First-principles data

Crystal	Case	Method	Remark	Binding energy E_b of the ruthenium 3d5/2 level with respect to the Fermi energy after calibration to one experimental line [eV]	Ruthenium 3d5/2 core-electron binding energy shift (ΔCEBE) from the same level in the substrate [eV]	Ru 3d5/2 XPS shift due to initial-state effects, measured from the substrate's own peak [eV]	Relaxation contribution to the Ru 3d5/2 chemical shift with respect to the substrate peak [eV]
Ru(0001), with a quarter layer of O in hcp hollows (2×2)	surface Ru atom (bonded to 9 Ru, and to F of the adsorbate; 1.2 Å below the adsorbate-free surface's top heavy atom; one of 2 alike) beside reacted XeF2 (split into Xe (on Ru) and 2 × F (on Ru)), coverage 0.99 per nm²	r2SCAN ΔSCF on r2SCAN+rVV10 geometries	its lab check passed, but had no case like this; other products may be lower	280.05	0.05	0.13	-0.08